compound & space group & system & method & DOS within ~0.4 eV of EF [states/eV per atom] \\
\hline
Hf4NbN5 & I4/m, no. 87 & neutral missing Hf atom, supercell size: 30 atoms & MN15-L & 0.253 \\